Simulation summary

an isolated pair of neutral Al and Te atoms, lowest electronic state found, classical scattering by the repulsive part of the potential, by centre-of-mass energy by scalar-relativistic MP2 (remark: not checked against measurements; less sure, as one determinant describes the pair poorly) => momentum-transfer cross section at 1000 eV 1.21 Å², momentum-transfer cross section at 3000 eV 0.572 Å²
CdTe in No. 216, copper on a cadmium site at a coherent twin boundary (CTB) on (111), ortho-twin, in the -1 charge state by PBEsol on r²SCAN geometries (remark: not checked against measurements) => dopant segregation energy at the site closest to the fault plane, taken from the side of the polar fault with the lower dopant energy, negative values meaning segregation is favored 0.023 eV, dopant segregation energy at the most favorable site near the fault, taken from the side of the polar fault with the lower dopant energy, negative values meaning segregation is favored 0.001 eV
polar o-HfO2 co-doped with cation-site Ta (12.5%) and anion-site N (6.25%), zero stress, one Hf28Ta4O60N4 special quasirandom structure (SQS) by r²SCAN+rVV10 => effective coordination number of N 3.8, average bond distance of N to its bonded neighbors 2.098 Å
monoclinic HfO2, Br on the O site, O site type: 3 × Hf at mean 2.08 Å, spin polarization 0 μB at q = +5 and 1 μB at q = +4 by DFT (r2SCAN) (remark: it has rearranged away from the named sites; one charge is never the lowest (negative U); an unsure charge correction; one charge would lose its carrier to a band; such energies were too low in their lab check) => vertical transition energy for radiative electron capture, initial charge state +5 3.23 eV
amorphous SiO2 with 4.1 OH per nm², benzotriazole adsorbed, 1.45 nm² cell, gas at 10 Pa by transition-state theory on rev-vdW-DF2//r²SCAN+rVV10 (remark: not checked against measurements; one patch of a glass that a learned potential made; the slab has a lower form) => log10 θeq of the intact molecule at 250 °C, neglecting reactions -2.0
cubic GaP, Si on the Ga site, net charge +1 e by DFT (r2SCAN) (remark: such values missed their lab check, which had only other elements) => initial-state P 2p core-level binding-energy shift relative to the perfect crystal, averaged over 4 atoms 2.3 Å from the defect center 0.69 eV, initial-state Ga 2p core-level binding-energy shift relative to the perfect crystal, averaged over 11 atoms 3.9 Å from the defect center 0.37 eV
the gas-phase dissociative ionization e⁻ + AcOtBu → (CH3)3COCO + CH3⁺ + 2 e⁻, parent molecule: tert-butyl acetate by PBE0-D3(BJ)//ωB97X-D3(BJ) => thermochemical threshold at 0 K 13.84 eV
P at the Rh(111)/TiN(111) coincidence interface with Ti-terminated TiN, A = 1.00 nm² per solute, coincidence lattice of 16:13 surface meshes, azimuthal rotation 13.9°, TiN strained by -0.4% and -0.4% by DFT (r2SCAN) (remark: this method missed its lab check; an idealized interface, with no sites tried inside the TiN; the conductor would break within itself first) => solute-induced change in the work of separation per solute atom in the Rice-Wang model, solute on the TiN side after fracture (negative = embrittling) -1.19 eV, change in interfacial work of separation ΔW_sep per area, solute on the TiN side after fracture -0.19 J/m^2